| Compound | Case | Theory | Remark | Result |
|---|---|---|---|---|
| MoO(acac) adsorbate on Mo(110) | acac: acetylacetonate | rev-vdW-DF2 | this method missed its lab check | formation energy taking Mo(s), CH$_4$(g), H$_2$O(g) and H$_2$(g) as the reference states 1.40 eV |
| Ru(10$\bar{1}$1) slab with adsorbed cyclo[C(C(C)(CH$_3$))CCHC(CH$_3$)(O)CHCH] | - | r2SCAN+rVV10//rev-vdW-DF2 | the same calculation in rev-vdW-DF2 missed its lab check | reaction energy to form it from the gases CH$_4$, H$_2$O and H$_2$ 8.65 eV |